Crystal, Symmetry, Method, Remark, Energy of mixing from Pd2ZnSi2 and Ag2ZnSi2 in the C2/m structure [meV/atom]
ZnPdAgSi2, "C2, #5", LDA, doubtful: it includes the strain energy of another functional's geometry, -3.401
Zn2PdAg3Si4, "C2, #5", HSE12, doubtful: the cell and its end members may not have kept one structure, -5.226